Computed values

compound; space group; functional; result
Ba3Be2O5; P2_1/c; hybrid DFT (HSE06); calculated bandgap 5.03 eV
Tl3Cu2Cl4F2; I4/mmm; DFT (r2SCAN); magnitude of m_s(Cu) with SOC 0.22 μ_B
Tl3Mn3VS8; R-3m; DFT (r2SCAN); "magnitude of m_s(Mn) with SOC 3.67 μ_B; magnitude of m_s(V) with SOC 1.68 μ_B; total spin magnetic moment with spin-orbit coupling 12.97 μB per formula unit"
Li4CoSiO6; C2; hybrid DFT (HSE06); size of the largest magnetic moment inside any cobalt atomic sphere 0.96 μ_B